First-principles data

Compound  Space group  System  Theory  Remark  Result
monoclinic hafnium oxide  -  Ir at the Hf position, net spin 1 μB at charge 0 and 0 μB at charge -1  HSE06  -  mass-weighted displacement ΔQ between the charge states (0/-1) 1.80 amu^½ Å; largest displacement of an atom between the charge states (0/-1) 0.12 Å
beta-silicon nitride  P6₃/m, No. 176  antisite Si on the N sublattice complexed with a vacant N site, on the N site with 3 Si neighbours at a mean 1.73 Å and the N site with 3 Si neighbours at a mean 1.74 Å, net spin 1 μB at charge +3 and 0 μB at charge +2  HISS  the pair isn't bound at some charges  mass-weighted displacement ΔQ between the charge states (+3/+2) 1.36 amu^½ Å; largest displacement of an atom between the charge states (+3/+2) 0.15 Å
silicon  -  Ta interstitial, net spin 1 μB at charge 0 and 0 μB at charge -1  HSE06  -  mass-weighted displacement ΔQ between the charge states (0/-1) 1.02 amu^½ Å; largest displacement of an atom between the charge states (0/-1) 0.06 Å
low quartz (silica)  -  Pt at the Si position, net spin 2 μB at charge 0 and 1 μB at charge -1  DD-r2SCAN  -  mass-weighted displacement ΔQ between the charge states (0/-1) 3.68 amu^½ Å; largest displacement of an atom between the charge states (0/-1) 0.48 Å